Computed values

Calculations on an interstitial hydrogen atom (H_i) in m-hafnia (μ_tot(q = +1) = 0 μB, μ_tot(q = 0) = 1 μB, q = 0 in a metastable atomic configuration) with HISS (remark: one charge is never the lowest (negative U); from an extrapolated curve; such barriers missed their lab check, and real ones can be far lower) yield a classical barrier for electron capture at charge state +1 (configuration-coordinate diagram) of 0.09 eV and a Marcus barrier for electron capture in charge state +1 of 0.11 eV.